{"compound": "BeHg2S5Zn2", "space_group": "C222_1", "method": "HSE12s", "theoretical smallest direct gap [eV]": 1.843}
{"compound": "Al5As4Bi", "space_group": "I-4", "method": "HSE06 hybrid DFT", "theoretical smallest direct gap [eV]": 2.229, "shear modulus (Hill average) [GPa]": 40.41, "Young's modulus (Hill average) [GPa]": 101.4, "elastic constant C11 [GPa]": 114.8, "elastic constant C12 [GPa]": 41.72, "elastic constant C13 [GPa]": 50.43}
{"compound": "As3LiO8", "space_group": "C2/m", "method": "HSE06 hybrid DFT", "theoretical smallest direct gap [eV]": 3.186}
{"compound": "C6H2B2Cl2O4", "space_group": "P-1", "system": "at 2 GPa", "method": "DD-RSH-CAM", "theoretical smallest direct gap [eV]": 6.059}
{"compound": "Al5As3Ga2P4", "space_group": "R3m", "method": "r2SCAN meta-GGA", "theoretical smallest direct gap [eV]": 2.088}
{"compound": "antifluorite Mg2Si", "system": "+1.6% axial strain in the [111] direction", "method": "HSE06@PBE", "theoretical smallest direct gap [eV]": 2.409, "measured": "unstrained Mg2Si (fluorite, Fm-3m): smallest direct gap 2.1 eV (Γ15 to Γ1 transition, from optical spectra)"}
{"compound": "CrRuP", "space_group": "Pnma", "system": "+0.8% biaxial strain in the (001) plane", "method": "HSE06 hybrid DFT", "theoretical smallest direct gap [eV]": 0.482, "largest spin moment on one atom [μB]": 3.344}
{"compound": "Cd3HgS10Zn6", "space_group": "Pm", "method": "revPBE0", "theoretical smallest direct gap [eV]": 2.954}
{"compound": "Li3Na2P2Rb", "space_group": "R-3m", "method": "DD-r2SCANH", "theoretical smallest direct gap [eV]": 2.343}
{"compound": "thortveitite (O7Sc2Si2)", "method": "HISS+SOC", "theoretical smallest direct gap [eV]": 7.583}
{"compound": "Cd2MgS6Zn3", "space_group": "P3m1", "method": "r2SCAN meta-GGA", "theoretical smallest direct gap [eV]": 1.965}
{"compound": "CdMg2Se4Sn", "space_group": "C2/m", "method": "HSE06 hybrid DFT", "theoretical smallest direct gap [eV]": 2.153}
{"compound": "B2InN4Sc", "space_group": "I-42m", "system": "in the InGaB2N4 lattice", "method": "rSCAN", "theoretical smallest direct gap [eV]": 2.700}
{"compound": "C8H10N2", "space_group": "P2_1/c", "system": "pressure: 6 GPa", "method": "TASK", "theoretical smallest direct gap [eV]": 6.479}
{"compound": "H2Mg2O3", "space_group": "P-3m1", "method": "GW (G0W0@r2SCAN)", "theoretical smallest direct gap [eV]": 6.940}
{"compound": "K2O", "space_group": "P4_2/mnm", "method": "DD-PBE0", "theoretical smallest direct gap [eV]": 2.804}
{"compound": "AlFeO4", "space_group": "I4_1md", "method": "HSE06 hybrid DFT", "remark": "doubtful", "theoretical smallest direct gap [eV]": 1.184}
{"compound": "C2Cl4N3P", "space_group": "Cmcm", "system": "biaxially strained by +0.75% in the (010) plane", "method": "MS1", "theoretical smallest direct gap [eV]": 4.166}
{"compound": "scheelite LuNbO4", "space_group": "I41/a", "system": "+1.6% biaxial strain in the (001) plane", "method": "TM", "theoretical smallest direct gap [eV]": 4.034}
{"compound": "ordered GaAs0.2Sb0.8", "space_group": "I-4", "system": "biaxially strained by +1.5% in the (110) plane", "method": "r2SCANh", "theoretical smallest direct gap [eV]": 0.593, "measured": "unstrained GaAs0.2Sb0.8 (alloy, F-43m): band gap 0.68 eV (polycrystal, 300 K, optical)"}
{"compound": "Ag3Al2InSe6", "space_group": "I-4", "method": "SG4", "theoretical smallest direct gap [eV]": 0.718}
{"compound": "BiNa2S2ScSe2", "space_group": "P2/m", "system": "biaxially strained by +1.5% in the (001) plane", "method": "DFT-LDA", "theoretical smallest direct gap [eV]": 1.795}
{"compound": "SrS3", "space_group": "Aea2", "system": "-2.4% biaxial strain in the (001) plane", "method": "HSE06 hybrid DFT", "theoretical smallest direct gap [eV]": 2.253, "hole mass (harmonic mean over directions) [m_e]": 0.781, "energy relative to the unstrained cell [meV/atom]": 4.380, "mean in-plane stress, positive in tension [GPa]": -1.048}
{"compound": "C6H8I4Hg2N2", "space_group": "P-1", "system": "pressure: 2 GPa", "method": "rVV10", "theoretical smallest direct gap [eV]": 1.600}